Computed values

Crystal; Space group; System; Method; Remark; Result
GeSiC3; Cm; Sn substituting for C (site 6 of 6), 1 in 18; SevenNet-l3i5 (machine-learned potential); doubtful: it relaxed to a cell whose proportions differ from the given one's by over 8%; energy of substitution 0.35 eV
In5YCa4(110) surface; P4/mmm; thickness t = 5.4 Å; PBEsol; -; vacuum work function 3.21 eV
AgPd6Fe2; C2/m; -; PET-OMat-S (machine-learned potential); without LO-TO splitting; highest-frequency Γ mode without LO–TO splitting 213 cm-1
ordered Ge0.125Si0.875; P-4m2; substitutional cobalt on the silicon site (site 3 of 4), sublattice concentration 1/28; PBEsol; doubtful: the moment doesn't fit the electron count, so bands are partly filled on this k-mesh; "M_tot per cell 0.781 Bohr magnetons; maximum atom-resolved spin moment 0.383 Bohr magnetons"
NiRuTi2Sb2; I-42d; -; r2SCAN; -; calculated bandgap 0.48 eV
ordered Ti5Si0.5Ge0.5; C2/m; -; PET-OMAD-S (machine-learned potential); -; "aggregate shear-wave velocity V_S 2.807 km/s; Θ_D (elastic) 374.3 K"
Sc4C3; I-43d; -; r2SCAN-L; -; calculated bandgap 0.52 eV
ordered HfS1.2Se0.8; C2/m; substitutional iodine on the selenium site (site 1 of 2), sublattice concentration 1/12; r2SCAN+D3(BJ); -; energy of substitution 0.52 eV
InCu2TlCl6; R-3; substitutional lead on the indium site, sublattice concentration 1/4; PBE0; -; "calculated widest band gap in the vicinity of the Fermi level 2.631 eV; M_tot per cell 1 Bohr magnetons; maximum atom-resolved spin moment 0.118 Bohr magnetons"
GaAgAu2Ba(100) surface; I-4m2; thickness t = 4.4 Å; r2SCAN+SOC; -; electronic density of states near the Fermi level (within about 0.2 eV) 0.390 states/eV per atom
W2Se3Te; P2/m; Sb substituting for Te, 1 in 4; r2SCAN+D3(BJ); -; "length of lattice vector a 5.800 Å; lattice parameter b 3.348 Å; cell length c 13.42 Å; ⟨d⟩ from the doped site to its 3 NNs 2.756 Å; relative variation of the volume per atom -0.312 %"
Ga2Pt4FeMn; P4/mmm; substitutional osmium on the iron site, sublattice concentration 1/4; r2SCAN; doubtful; "electronic density of states near the Fermi level (within about 0.4 eV) 0.388 states/eV per atom; M_tot per cell 30.19 Bohr magnetons"
TiTaCN; R3m; B substituting for C, 1 in 7; r2SCAN; -; energy of substitution 0.63 eV
Sn3GeS4Se2Te2; Cm; -; HSE06+D3(BJ); -; calculated bandgap 0.50 eV
SnSTe; R3m; neutral sulfur vacancy (site 2 of 2), calculated in a cell of 24 atoms; HSE06; -; electronic density of states near the Fermi level (within about 0.4 eV) 0.183 states/eV per atom
TiMgLi2O4(100) surface; I-4m2; thickness t = 6.0 Å; HSEsol; -; EA 3.08 eV
Ti4Co; I4/m; Fe substituting for Co, 1 in 5; HSE06; -; energy of substitution 0.52 eV
CdZn3S3Te; Cm; -; BEEF-vdW; doubtful; directional harmonic mean hole mass ⟨1/m_h*⟩⁻¹ 0.472 m_e
MoWS2Te2; Pm; sheet, layer count 2; TM; doubtful; EA 5.04 eV
Zn2Rh4Sr3; -; (001) film, thickness t ≈ 8 Å (ordered-cell indices), Ir substitution at the outermost Rh sites; r2SCAN; doubtful; vacuum work function 2.86 eV
Co2LaSiP(100) surface; I4mm; thickness t = 7.9 Å; r2SCAN; -; "electronic density of states near the Fermi level (within about 0.2 eV) 0.555 states/eV per atom; spin polarization near E_F 5.64 %; maximum atom-resolved spin moment 0.347 Bohr magnetons"
Zn2PtCo(110) surface; Fm-3m; thickness t = 4.2 Å; LDA+SOC; -; calculated bandgap 0.00 eV
H3SeBr; R3m; -; LDA; doubtful: it relaxed to a cell whose proportions differ from the given one's by over 8%; average volume per atom 14.8 Å³ per atom
Mo5Si3; C2/c; Mg substituting for Mo (15-fold site), 1 in 20; HSE06; -; energy of substitution 1.03 eV
Nb4Ta2CN5(100) surface; C2/m; thickness t = 16.9 Å; MS-B86bl; -; calculated bandgap 0.00 eV
Ga2Cu2Y; Fmmm; -; PBEsol; -; "length of lattice vector a 5.798 Å; lattice parameter b 5.824 Å; cell length c 9.818 Å; mass per unit volume 7.121 g/cm^3; mean nearest-neighbour distance 2.547 Å; average distance from Ga to its 5 nearest neighbors 2.406 Å"
GaCr2N; R3m; -; PBEsol; -; average volume per atom 10.7 Å³ per atom
ScCoPdZn; F-43m; Au substituting for Pd, 1 in 8; r2SCAN; -; "length of lattice vector a 6.199 Å; ⟨d⟩ from the doped site to its 8 NNs 2.722 Å; relative variation of the volume per atom 4.049 %"
ZrHfS2Te2; C2/m; sheet, 1L nanosheet; HSE06+D3(BJ); doubtful: it includes the strain energy of another functional's geometry; heat of formation -1.25 eV atom⁻¹
SnGe4C(010) surface; Cm; thickness t = 5.7 Å; LDA; doubtful: it includes the strain energy of another functional's geometry; surface energy per unit area 1.04 J/m2
ZnMgLi2N2; R3m; -; r2SCAN; -; directional harmonic mean hole mass ⟨1/m_h*⟩⁻¹ 0.513 m_e
FeSr2O3(001) surface; Immm; thickness t = 12.4 Å; r2SCAN; -; surface energy per unit area 0.72 J/m2